- Ca2GaGe3 [Cm]: r2SCAN mean Bader atomic volume of calcium 14.4 Å3, mean Bader atomic volume of gallium 22.1 Å3, mean Bader atomic volume of germanium 26.5 Å3
- Sr2Zn3GaSn4 [P-4m2]: r2SCAN mean Bader atomic volume of strontium 21.0 Å3, mean Bader atomic volume of zinc 19.8 Å3, mean Bader atomic volume of gallium 22.1 Å3, mean Bader atomic volume of tin 31.1 Å3
- ordered Y3SnTe0.5Se1.5 [C2/m]: r2SCAN+rVV10 mean Bader atomic volume of yttrium 16.7 Å3, mean Bader atomic volume of tin 40.3 Å3, mean Bader atomic volume of tellurium 39.4 Å3, mean Bader atomic volume of selenium 33.5 Å3
- C6H10ClN3 [C2/c]: r2SCAN+rVV10 mean Bader atomic volume of carbon 8.6 Å3, mean Bader atomic volume of hydrogen 5.3 Å3, mean Bader atomic volume of nitrogen 15.3 Å3, mean Bader atomic volume of chlorine 35.6 Å3